DFT results

ZnGaInO4 (P2/m), pair made of an interstitial F atom and substitutional Li on the Zn site, cation-ordered structure, lowest-energy configuration for each charge state / r2SCAN (remark: the pair may not be bound; not checked against measurements) / algebraically smallest eigenvalue of P_ij, the elastic dipole tensor, in the -2 charge state with E_F at the valence-band edge (positive if the crystal expands): -2.5 eV / elastic dipole tensor, middle principal component, q = -2, E_F at VBM, positive if the defect expands the lattice: 8.8 eV / highest elastic dipole principal value for the defect with charge -2, Fermi level at the top of the valence band (expansion positive): 13.2 eV
4H-SiC(0001) with bilayer steps and an adsorbed H layer, reaction SiCl2(g) + H* → SiHCl2* (insertion in a surface bond) at a surface C atom at a step's edge, 2.62 nm² surface cell / ωB97M-V//r2SCAN+rVV10 with a CCSD(T) cluster correction (remark: not checked against measurements) / activation energy with respect to the adsorbed reactant: 2.31 eV / E_TS − E(separated reactants): 1.85 eV / energy barrier of the reverse step: 3.19 eV / ΔE‡_overall, largest rise from any state to a subsequent one: 2.31 eV
OH-functionalized amorphous SiO2 at 4.1 OH/nm², etch step (*O)2SiF2 + CH3F(g) → (*O)SiF3 + *OCH3 (CH3F breaking the Si-O back bond; once the site has reacted with 1 HF), site: Si, initial bonds: F 1.57 Å, F 1.58 Å, O 1.60 Å, O 1.61 Å, bond broken: 1.61 Å, cell area: 1.45 nm² / rev-vdW-DF2//r2SCAN+rVV10 (remark: not checked against measurements; one patch of a glass that a learned potential made; one site of one small amorphous model; the surface is metastable, as it has a lower form) / E_ads of the reactant (negative if bound): -0.35 eV / E(product) − E(separated reactants): -0.45 eV / energy change on forming the product from the separated reactants at the most favourable site identified: -0.61 eV
tetragonal (P42/nmc) ZrO2:Gd with Gd at a cation-site fraction of 6.25% and compensating V_O at an O-site fraction of 1.56%, polar-phase (111) in-plane lattice, ε_∥ = +1%, this phase in its lowest-energy epitaxial orientation, single quasirandom Zr30Gd2O63 supercell / r2SCAN+rVV10 (remark: this method missed its lab check) / ⟨ε^S⟩, static relative permittivity: 50.4 / clamped static out-of-plane κ for a fourfold axis about 55° to the film normal: 32.4 / minimum principal static dielectric constant (clamped, constant strain): 20.4 / intermediate principal low-frequency dielectric constant at constant strain, ionic plus electronic: 41.1 / largest principal static ε_r at constant strain: 89.7
wurtzite-structure AlN with an overall cation-site Sc fraction of 41.7% and the dopants placed only in every other basal plane, fully relaxed Al28Sc20N48 supercell / r2SCAN+rVV10 / mean q_B(Sc): 1.87 e / mean q_B(Al): 2.48 e / mean q_B(N): -2.23 e
Si, pair made of a substitutional N dopant and a substitutional B dopant, charge -1, spin 1/2, about C3v symmetry, nucleus: B with 3 Si at 2.01 Å, part of the defect and with the most spin / PBEsol on HSE06 geometries (remark: sensitive to the k-mesh) / ¹¹B Fermi contact term A_iso: 24.5 MHz / axial part b of the boron-11 hyperfine tensor (where A∥ = a + 2b): 12.0 MHz / nuclear quadrupole coupling constant of ¹¹B: 2.87 MHz / spin density integrated over the atom's Voronoi cell: 0.243 electrons
In2Hg2Sr (I4/mmm), after r2SCAN structural relaxation / LAK + Boltzmann transport with a constant mean free path (remark: not checked against measurements) / transverse orbital magnetoresistance Δρ/ρ at Bλ = 100 T nm (averaged over three axes): 2.2 % / transverse orbital magnetoresistance Δρ/ρ at Bλ = 1000 T nm (averaged over three axes): 55 % / orbital magnetoresistance with field parallel to current (average of three axes, B times mean free path = 100 T nm): 0.74 % / orbital magnetoresistance with field parallel to current (average of three axes, B times mean free path = 1000 T nm): 13 %
amorphous In-Ga-Zn oxide (In:Ga:Zn = 1:4:1), Ga atom (bonded to 5 O; 3.94 Å from the defect) at interstitial H (charge -1; as H on metal; nearest metals In at 1.9 Å, In at 2.0 Å, Zn at 2.8 Å, In at 2.9 Å and Ga at 3.2 Å) / HSE06 on r2SCAN geometries (remark: such values missed their lab check; a learned potential made the glass; usually not the lowest form at this charge) / ⁷¹Ga QCC (C_Q): 15.9 MHz
aqueous [Ru(C4H4O6)(H2O)3], octahedral, singlet, ligand bound by 1 alcohol OH and 2 carboxyl O, protonated at alcohol O and coordinated alcohol O; ligand, in any protonation state: L-tartrate / ωB97M-V/SMD//B3LYP-D4 with no outer waters / HOMO energy: -7.794 eV / LUMO level (possibly a diffuse orbital): 0.577 eV / ΔG_solv (implicit solvent): -274.2 kJ/mol / μ: 23.54 D
InMe3 adsorbed on bare Cu(100), coverage 0.99 per nm², reacted: split into InCH3 (on Cu) and 2 × CH3 (on Cu), 2 In-C bonds opened / rev-vdW-DF2 (remark: the same calculation in r2SCAN+rVV10 missed its lab check) / adsorption energy of the reacted state relative to the gas-phase molecule (negative if exothermic): -1.31 eV
aqueous [Hf(C3H2O4)(OH)3(H2O)]⁻, distorted octahedral, singlet, ligand bound by 2 carboxyl O; ligand, in any protonation state: malonate / ωB97M-V/SMD//B3LYP-D4 with no outer waters / HOMO energy: -9.946 eV / LUMO level (possibly a diffuse orbital): 0.718 eV / ΔG_solv (implicit solvent): -344.4 kJ/mol / total dipole moment (COM origin): 12.82 D
a-SiC:H with 42 at.% H (modeled as Si40C44H60), one HCl molecule, at the saddle point for passage through one cell's bottleneck, whose centre lies 1.55 Å from the closest atom of the undistorted glass network, closest approach 1.39 Å between H and H / r2SCAN+rVV10 (remark: the glass is a bond-switching model; for the intact gas, which may also react with the glass) / largest harmonic wavenumber of the guest species with the host immobilized: 2370 1/cm / 2nd highest harmonic frequency of the guest (host atoms fixed): 560 1/cm / 3rd largest harmonic wavenumber of the guest species with the host immobilized: 480 1/cm / 4th highest guest harmonic frequency in the frozen-host approximation: 280 1/cm / 5th highest guest harmonic frequency in the frozen-host approximation: 190 1/cm
fluorinated α-Al2O3(1-102), with 8.2 terminal F and 8.2 bridging F per nm², recoil ejection of F from the surface, 1.22 nm² slab at 0 K, F launched along the outward normal from 0.01 Å below the top atom, 1 bond to substrate Al / r2SCAN / length of the F-Al bond anchoring it to the surface prior to recoil: 1.63 Å / q_Bader of the kicked F (before the kick): -0.81 e / avg. Bader charge (bonded Al neighbors, pre-kick): 2.52 e
amorphous oxide with a metal composition of In:Ga:Zn = 5:1:3, O atom (bonded to 1 In, 1 Ga and 1 Zn; 2.91 Å from the defect) at interstitial H (charge -1; as H on metal; nearest metals Zn at 1.7 Å, Ga at 1.7 Å, Zn at 2.8 Å, Zn at 2.9 Å and Ga at 3.1 Å) / r2SCAN (remark: not checked against measurements; a learned potential made the glass; usually not the lowest form at this charge; includes a lasting rearrangement of the glass; without the cell's charged background, about 0.2 eV higher per unit of positive charge; with the core hole its sign may differ) / initial-state O 1s core-level shift (CLS) from the mean O binding energy in the defect-free film: -0.23 eV / ΔE_B(O 1s, initial state) with respect to the same site in the defect-free cell: 0.11 eV
InAs (F-43m) with S on 1.56% of the As sites (2.8×10²⁰ cm⁻³), periodic array of neutral dopants, at the undoped r2SCAN+rVV10 lattice, no spin-orbit coupling / TASK on r2SCAN geometries (remark: not checked against measurements) / rigid-band Fermi level above the CBM of the pristine host at the same electron density: 1.131 eV / rigid-band density of states at the Fermi level of the undoped host at the same electron concentration: 1.2e+21 per eV per cm³
a-Ta2O5 with an OH site density of 4.7 sites/nm², reaction Mo(NMe2)4 → Mo(NMe2)3* + NMe2* (with one of the surface's OH2 pulled off it and onto the Mo in the product's settled form; Mo(NMe2)4 = tetrakis(dimethylamido)molybdenum), 1.27 nm² supercell / rev-vdW-DF2//r2SCAN+rVV10 (remark: not checked against measurements; one patch of a glass that a learned potential made; the slab has a lower form) / reaction energy with the products still adsorbed and the surface annealed, referenced to the separated reactants: -1.29 eV